Compound & Functional & Result \\
\hline
P for Si in plane 5 (site 3, with 4 Si as neighbours) at a contact of amorphous Ti0.50(Si,Ge)0.50 on Si0.5Ge0.5, wide sample 4 & r2SCAN (our DFT code, on VASP's structure) & segregation energy from the bulk -0.48 eV; shift of the electron barrier -0.323 eV \\
Sb substituting for Si in plane 1 (site 1, 4 Si neighbors) at the a-Ni₀.₅₀Si₀.₅₀/Si interface, sample 3 & r2SCAN (our DFT code, on VASP's structure, spin orbit: False) & segregation energy from the bulk -1.14 eV; shift of the electron barrier -0.306 eV \\
Sb substituting for Si in plane 2 (site 4, 4 Si neighbors) at the a-Mo₀.₃₃Si₀.₆₇/Si interface, sample 2 & r2SCAN (our DFT code, on VASP's structure, k points: 4) & segregation energy from the bulk -0.86 eV; shift of the electron barrier -0.255 eV \\
a-Ti₀.₅₀Si₀.₅₀/Si contact with Si-site In in the film (wide sample #6, site #10, neighbors 5 × Ti, 3 × Si) & HSE06 (our DFT code, unrelaxed, spin orbit: False) & segregation energy from the bulk -0.6 eV; shift of the electron barrier 0.005 eV \\
B substituting for Si in plane 1 (site 1, 4 Si neighbors) at the a-Ni₀.₅₀Si₀.₅₀/Si interface, sample 3 & r2SCAN (our DFT code, unrelaxed, k points: 2) & segregation energy from the bulk -0.08 eV; shift of the electron barrier 0.198 eV \\
C in a void of the film (site 1, with 3 Si as neighbours) at a contact of amorphous Co0.50Si0.50 on Si, sample 1 & HSE06 with spin–orbit coupling & segregation energy from the bulk -1.15 eV; shift of the electron barrier -0.100 eV \\
a-Ti₀.₅₀Si₀.₅₀/Si contact with Si-site As in the film (wide sample #7, site #23, neighbors 7 × Ti, 2 × Si) & r2SCAN (our DFT code, on VASP's structure) & segregation energy from the bulk -0.25 eV; shift of the electron barrier 0.009 eV \\
Sb substituting for Si in plane 3 (site 4, 4 Si neighbors) at the a-Ti₀.₅₀Si₀.₅₀/Si interface, sample 14 & HSE06 with spin–orbit coupling & segregation energy from the bulk -0.75 eV; shift of the electron barrier -0.114 eV \\
B dopant occupying Si site 2 in layer 4 of an amorphous Ti₀.₆₂(Si,Ge)0.38 contact to Si₀.₅Ge₀.₅ (2 Ge and 2 Si nearest neighbors, sample 1) & HSE06 with spin–orbit coupling & segregation energy from the bulk -0.35 eV; shift of the electron barrier 0.750 eV \\
antimony dopant replacing germanium at site 3 of atomic plane 4 (coordinated by 1 Ge and 3 Si) at the interface between Si₀.₅Ge₀.₅ and amorphous Ti₀.₅₀(Si,Ge)0.50, sample 6 & HSE06 (VASP, unrelaxed) & segregation energy from the bulk -0.49 eV; shift of the electron barrier -0.780 eV \\
P-for-Si substitution in layer 1 of a-Pt₀.₅₀Si₀.₅₀/Si interface sample 2 (site 1, NN: 2 Pt + 2 Si) & r2SCAN (VASP, relaxed) & segregation energy from the bulk -0.82 eV; shift of the electron barrier -0.136 eV; volume added by the dopant 0.965 Å³ \\
Al for Si in the film (site 6, with 9 Ti as neighbours) at a contact of amorphous Ti0.62Si0.38 on Si, sample 2 & HSE06 with spin–orbit coupling & segregation energy from the bulk -0.4 eV; shift of the electron barrier 0.027 eV \\
Ga dopant occupying Si site 1 in layer 4 of an amorphous Ti₀.₅₀(Si,Ge)0.50 contact to Si₀.₅Ge₀.₅ (1 Ge and 3 Si nearest neighbors, sample 4) & HSE06 with spin–orbit coupling & segregation energy from the bulk -0.56 eV; shift of the electron barrier 0.531 eV \\
B substituting for Si in plane 3 (site 1, 4 Si neighbors) at the a-Ti₀.₅₀Si₀.₅₀/Si interface, sample 26 & HSE06 with spin–orbit coupling & segregation energy from the bulk -1.20 eV; shift of the electron barrier 0.427 eV \\
Al dopant occupying Si site 1 in layer 3 of an amorphous Ti₀.₅₀(Si,Ge)0.50 contact to Si₀.₅Ge₀.₅ (2 Ge and 2 Si nearest neighbors, sample 3) & r2SCAN (our DFT code, on VASP's structure, k points: 4) & segregation energy from the bulk -0.47 eV; shift of the electron barrier 0.255 eV \\
a-Ti₀.₅₀Si₀.₅₀/Si contact with Si-site S in the film (wide sample #10, site #8, neighbors 5 × Ti, 4 × Si) & r2SCAN (VASP, relaxed) & segregation energy from the bulk -1.55 eV; shift of the electron barrier 0.005 eV; volume added by the dopant 1.17 Å³ \\
P substituting for Si in plane 5 (site 1, 4 Si neighbors) at the a-Ti₀.₅₀Si₀.₅₀/Si interface, sample 17 & r2SCAN (VASP, unrelaxed, k points: 2) & segregation energy from the bulk -0.29 eV; shift of the electron barrier -0.959 eV \\
As dopant occupying Si site 1 in layer 1 of an amorphous Ti₀.₅₀(Si,Ge)0.50 contact to Si₀.₅Ge₀.₅ (3 Ge and 1 Si nearest neighbors, sample 15) & HSE06 with spin–orbit coupling & segregation energy from the bulk -1.01 eV; shift of the electron barrier -0.420 eV \\
P-for-Si substitution in layer 2 of a-Zr₀.₅₀Si₀.₅₀/Si interface sample 2 (site 2, NN: 1 Zr + 4 Si) & r2SCAN (VASP, unrelaxed, k points: 4) & segregation energy from the bulk -0.47 eV; shift of the electron barrier -0.192 eV \\
sample 1 of the Si/amorphous Ti₀.₅₀Si₀.₅₀ junction with Si replaced by Se at site 2 of the film (neighbour shell of 5 Ti and 3 Si) & HSE06 with spin–orbit coupling & segregation energy from the bulk -1.60 eV; shift of the electron barrier 0.055 eV \\
Ga-for-Si substitution in layer 2 of a-Co₀.₅₀Si₀.₅₀/Si interface sample 1 (site 4, NN: 2 Co + 3 Si) & r2SCAN (VASP, relaxed, k points: 4) & segregation energy from the bulk -0.82 eV; shift of the electron barrier -0.01 eV; volume added by the dopant 3.63 Å³ \\
As substituting for Si in plane 1 (site 1, 4 Si neighbors) at the a-Pt₀.₅₀Si₀.₅₀/Si interface, sample 1 & r2SCAN (VASP, unrelaxed, k points: 2, spin orbit: False) & segregation energy from the bulk -0.72 eV; shift of the electron barrier -0.357 eV \\
As for Si in plane 4 (site 1, with 4 Si as neighbours) at a contact of amorphous Co0.50Si0.50 on Si, sample 1 & r2SCAN (VASP, unrelaxed, cells: 2, k points: 3, spin: False) & segregation energy from the bulk -0.74 eV; shift of the electron barrier -0.570 eV \\
Sb in a void of the film (site 2, with 4 Zr and 5 Si as neighbours) at a contact of amorphous Zr0.50Si0.50 on Si, sample 2 & r2SCAN (VASP, relaxed) & segregation energy from the bulk -1.14 eV; shift of the electron barrier -0.004 eV; volume added by the dopant 19.5 Å³ \\